{"formula": "H-saturated Si(100)-2×1 (two H per dimer, one on each Si)", "case": "gain peak (mostly the Si-H stretch of SiH bonded to three Si) in the infrared difference spectrum (after less before, reacting groups only, field normal to the surface, 20 cm-1 line width) of the step Si-H* + MoCl5 → Si-MoCl4* + HCl, lateral cell size 1.2 nm²", "xc": "r²SCAN+rVV10", "remark": "not checked against measurements; this method's intensities are noisy on Si and Ge, and weak ones by twofold or more; the product may have lower forms", "infrared intensity gained (per cell, as that of one line of the same height) [km/mol]": 14}
{"formula": "β-Si3N4(0001) with 6.0 NH2 and 6.0 NH per nm²", "case": "gain peak (mostly the scissor of NH2 bonded to Si) in the infrared difference spectrum (after less before, reacting groups only, field normal to the surface, 20 cm-1 line width) of the step N-H* + Hf(NEtMe)4 → N-Hf(NEtMe)3* + HNEtMe, 1.5 nm² cell", "xc": "r²SCAN+rVV10", "remark": "not checked against measurements; the product may have lower forms", "infrared intensity gained (per cell, as that of one line of the same height) [km/mol]": 23}
{"formula": "hydroxylated α-Al2O3(0001) with a bridging OH density of 15.3 nm⁻²", "case": "gain peak (mostly the symmetric Si-H stretch of SiH3 bonded to O) in the infrared difference spectrum (after less before, reacting groups only, field normal to the surface, 20 cm-1 line width) of the step O-H* + SiH3(NSi2H6) → O-SiH3* + disilazane, lateral cell size 1.4 nm²", "xc": "r²SCAN+rVV10", "remark": "not checked against measurements; the product may have lower forms", "infrared intensity gained (per cell, as that of one line of the same height) [km/mol]": 33}
{"formula": "amorphous SiO2 with 4.1 OH per nm²", "case": "gain peak (mostly the O-H stretch of hydrogen-bonded OH bonded to Si; the higher in wavenumber of 2 such) in the infrared difference spectrum (after less before, reacting groups only, field normal to the surface, 20 cm-1 line width) of the step O-H* + SiMe2(NMe2)2 → O-SiMe(NMe2)2* + CH4, 1.5 nm² cell", "xc": "r²SCAN+rVV10", "remark": "not checked against measurements; one small patch, and a learned potential made the glass; the product may have lower forms", "infrared intensity gained (per cell, as that of one line of the same height) [km/mol]": 17}
{"formula": "Ge(100)-(2×1), with one OH and one H on each dimer, and every OH on the same side of the row", "case": "gain peak (mostly the Ge-H stretch of GeH bonded to three Ge) in the infrared difference spectrum (after less before, reacting groups only, field normal to the surface, 20 cm-1 line width) of the step O-H* + HfCl4 → O-HfCl3* + HCl, 1.3 nm² cell", "xc": "r²SCAN+rVV10", "remark": "not checked against measurements; this method's intensities are noisy on Si and Ge, and weak ones by twofold or more; the product may have lower forms", "infrared intensity gained (per cell, as that of one line of the same height) [km/mol]": 22}
{"formula": "4H-SiC(0001), with one H on each top Si atom", "case": "gain peak (mostly the Si-H stretch of SiH bonded to three C) in the infrared difference spectrum (after less before, reacting groups only, field normal to the surface, 20 cm-1 line width) of the step Si-H* + SiMe3(NMe2) → Si-SiMe3* + HNMe2, 1.0 nm² cell", "xc": "r²SCAN+rVV10", "remark": "not checked against measurements; the product may have lower forms", "infrared intensity gained (per cell, as that of one line of the same height) [km/mol]": 15}
{"formula": "hydroxylated (-111) face of monoclinic-phase HfO2 with singly coordinated OH at 2.3 nm⁻² and bridging OH at 2.3 nm⁻²", "case": "gain peak (mostly the O-H stretch of weakly hydrogen-bonded OH bonded to two Hf) in the infrared difference spectrum (after less before, reacting groups only, field normal to the surface, 20 cm-1 line width) of the step O-H* + HfI4 → O-HfI3* + HI, lateral cell size 1.3 nm²", "xc": "r²SCAN+rVV10", "remark": "not checked against measurements; the product may have lower forms", "infrared intensity gained (per cell, as that of one line of the same height) [km/mol]": 2.1}
{"formula": "NH2/H-terminated AlN(10-10) (one NH2 on each surface Al, one H on each surface N)", "case": "gain peak (mostly the scissor of NH2 bonded to Al) in the infrared difference spectrum (after less before, reacting groups only, field normal to the surface, 20 cm-1 line width) of the step N-H* + MoO2Cl2 → N-MoO2Cl* + HCl, lateral cell size 0.9 nm²", "xc": "r²SCAN+rVV10", "remark": "not checked against measurements; the product may have lower forms", "infrared intensity gained (per cell, as that of one line of the same height) [km/mol]": 20}